First-principles data

## clean strained-Si (001) surface (2×1, −3.0% in-plane strain), reaction SiH3CH3(g) → SiH2CH3* + H* (dissociative adsorption) at the two atoms of one dimer (bare Si and bare Si), 2.22 nm² cell
r2SCAN+rVV10 results
remark: not checked against measurements
adsorption energy before reaction, E(adsorbed) − E(separated): -0.58 eV
energy of reaction, from isolated reactants to product: -2.29 eV

## clean (111) surface of copper, reaction imidazole → C3H3N2* + H* (by C-H scission), 0.88 nm² cell, gas at 10 Pa
transition-state theory on rev-vdW-DF2//r2SCAN+rVV10 results
remark: this method missed its lab check on sticking probabilities; assumes that the H is carried off
log10(net TOF / s⁻¹) at 150 °C, without competing reactions: -3.1
log10(net TOF / s⁻¹) at 250 °C, without competing reactions: -2.5
log10(net TOF / s⁻¹) at 350 °C, without competing reactions: -2.1
log10(net TOF / s⁻¹) at 450 °C, without competing reactions: -1.7

## Si₀.₅Ge₀.₅(001)/SiO₂ heterostructure with the Si₀.₅Ge₀.₅ epitaxially strained to Si, Si atom (bonded to 1 N at 1.63 Å, 1 O at 1.64 Å, 1 Ge at 2.37 Å and 1 Si at 2.39 Å; bonded to the added N; 0.8 Å into the Si0.5Ge0.5 from the interface) at an O vacancy with added N (charge -1; 0.1 Å into the Si0.5Ge0.5 from the interface) in a stack
HSE06 ΔSCF results
remark: atoms' shifts narrowly missed their lab check; one small model of the interface; the alloy is an ordered stand-in; includes a wider rearrangement of the stack; atoms move off their sites; the frozen core made Si's shifts 12% too large in test molecules
Si 2p CLS vs. the same atom with the defect absent: -1.47 eV

## amorphous InGaZnO₄ generated with a cooling rate of 3 K/ps, O atom (bonded to 3 Ga; 2.77 Å from the defect) at an O vacancy (charge 0; the missing O was bonded to 2 Ga and 2 Zn; nearest metals Ga at 1.5 Å, Zn at 1.8 Å, Zn at 1.9 Å, Ga at 2.4 Å and Zn at 3.5 Å)
r2SCAN results
remark: such values missed their lab check; a learned potential made the glass
C_Q(¹⁷O): 6.33 MHz
electric-field-gradient (EFG) asymmetry η: 0.09